DFT results

Calculations on neutral Nb on the Si site (site 4 of 4) in TiNbSi4 (Amm2, #38) (30-site supercell, all Δμ = 0 relative to the elemental phases) with AM05 (remark: doubtful: it includes the strain energy of another functional's geometry) yield a formation enthalpy of 1.5 eV.
Calculations on neutral Ti on the Ge site in GeTiO4 (F-43m, #216) (24-site supercell, all Δμ = 0 relative to the elemental phases) with DFT (PBE) (remark: doubtful: it includes the strain energy of another functional's geometry) yield a formation enthalpy of -4.5 eV.
With vdW-DF2, we obtain for a neutral Ga vacancy in α-AgGaO2 (R-3m, #166) (28-site supercell, all Δμ = 0 relative to the elemental phases) (remark: doubtful: it includes the strain energy of another functional's geometry) a formation enthalpy of 7.0 eV.
Calculations on a neutral Se vacancy (site 7 of 7) in a sheet of Sn4SSe7 (36-site supercell, all Δμ = 0 relative to the elemental phases) with MACE-MPA-0 (machine-learned potential) yield a formation enthalpy of 1.0 eV.
With RPBE+D3, we obtain for a neutral In vacancy in InGa3N4 (P3m1, #156) (32-site supercell, all Δμ = 0 relative to the elemental phases) (remark: doubtful: it includes the strain energy of another functional's geometry) a formation enthalpy of 5.3 eV.
With PET-OMAD-S (machine-learned potential), we obtain for a neutral As vacancy (site 1 of 2) in TiAs (P6_3/mmc, #194) (As-rich environment, 32 atoms per supercell) a formation enthalpy of 3.5 eV.
Calculations on a neutral Al vacancy (site 3 of 3) in BaSrAl8 (C2/m, #12) (30-site supercell, all Δμ = 0 relative to the elemental phases) with DFT (PBE) yield a formation enthalpy of 1.2 eV.
Calculations on the neutral As self-interstitial in MgCuAs (P4/nmm, #129) (24-site supercell, all Δμ = 0 relative to the elemental phases) with DFT (PBEsol) (remark: doubtful: it includes the strain energy of another functional's geometry) yield a formation enthalpy of 2.5 eV.
With DFT (PBE), we obtain for a neutral Li vacancy (site 3 of 5) in Li5PCl2 (P2/m, #10) (32-site supercell, all Δμ = 0 relative to the elemental phases) a formation enthalpy of 1.7 eV.
Calculations on neutral Te on the S site in Sn3STe2 (P-3m1, #164) (24-site supercell, all Δμ = 0 relative to the elemental phases) with DFT (PBEsol) yield a formation enthalpy of 0.5 eV.
With MACE-MPA-0 (machine-learned potential), we obtain for a neutral Hf vacancy in HfTiO4 (C2/m, #12) (36-site supercell, all Δμ = 0 relative to the elemental phases) a formation enthalpy of 12.9 eV.
With revTPSS, we obtain for a neutral Cu vacancy in MgCu2ZrC2 (P4/mmm, #123) (24-site supercell, all Δμ = 0 relative to the elemental phases) (remark: doubtful: it includes the strain energy of another functional's geometry) a formation enthalpy of 1.8 eV.
With SevenNet-l3i5 (machine-learned potential), we obtain for a neutral Sn vacancy in AgSnSe2 (R-3m) (28-atom cell, from the pure elements) a formation enthalpy of 0.8 eV.
With DFT (r2SCAN), we obtain for neutral Mg on the Li site in LiMgH3 (R3c, #161) (70-site supercell, all Δμ = 0 relative to the elemental phases) (remark: doubtful: it includes the strain energy of another functional's geometry) a formation enthalpy of 2.4 eV.
With DFT (r2SCAN), we obtain for a neutral Cu vacancy in BiCuSeO (P4/nmm, #129) (32-site supercell, all Δμ = 0 relative to the elemental phases) a formation enthalpy of 0.2 eV.
With DFT (PBE), we obtain for a neutral Mn vacancy (site 1 of 2) in tetragonal spinel Mn3O4 (O-rich environment, 28 atoms per supercell) (remark: not the ground state) a formation enthalpy of -2.0 eV.